DFT-r2SCAN run on GaP (gallium phosphide) (F-43m), arsenic on the gallium sublattice at the Ga-core Lomer dislocation, Burgers vector 1/2⟨110⟩, line along ⟨110⟩, glide plane (001), core structure: 5/7 ring, one defect per 15.4 Å of line (remark: the crystal between the cell's cores is strongly sheared) finished: nearest-neighbor distance of As in bulk, q = +1 = 2.44 Å, q_Löwdin(As), bulk, defect charge +1 = 0.32 e, Hirshfeld moment on the As atom in the bulk crystal (q = +1) = 0.10 Bohr magnetons
r²SCAN molecular dynamics run on pristine Al(110) after an uptake of 1.1 F atoms nm⁻², recoil ejection of F from the surface, outermost F coordinated to 1 Al of the surface, kicked straight out along the normal, lateral cell area 0.90 nm², 0 K (remark: this method missed its lab check on differences between elements' cohesive energies; the fragment may still share charge with the slab where its flight was stopped) finished: minimum recoil kinetic energy needed to escape the surface = 6.57 eV, ratio of the recoil energy threshold to the removal energy with atoms held fixed = 1.19
r²SCAN molecular dynamics run on rearranged form of bare monoclinic HfO2(001), then modified (O replaced by 2 Cl: 2.8 per nm²), recoil ejection of Hf from the surface, kick along the outward normal to the Hf atom, which has 4 Hf-O and 2 Hf-Cl bonds to the surface and lies 3.39 Å below the highest atom, 1.06 nm² cell at 0 K, one trajectory after a recoil of 15.22 eV, the departing fragment being the kicked atoms with any ligands that hung on them, less any that have broken away (remark: may be off, as the trajectory didn't conserve energy well) finished: m_sph of the departing fragment at t = 192.31 fs = 0.00 Bohr magnetons, m_sph of the departing fragment at t = 291.3 fs = 0.00 Bohr magnetons, m_sph of the departing fragment at t = 354.3 fs = 0.00 Bohr magnetons, m_sph of the departing fragment at t = 405.3 fs = 0.00 Bohr magnetons, m_sph of the departing fragment at t = 483.82 fs = 0.00 Bohr magnetons, m_sph of the departing fragment at t = 549.82 fs = 0.00 Bohr magnetons
r²SCAN+rVV10 run on amorphous GeS2 network, one CO2 molecule, energetically preferred site in one glass model, centered 2.67 Å from the nearest atom of the unperturbed network, closest approach O–Ge at 2.52 Å (remark: not checked against measurements; a learned potential made the glass) finished: dissolution energy (referenced to the free gas, negative if favorable) = -0.42 eV, zero-point correction to the dissolution energy = 0.02 eV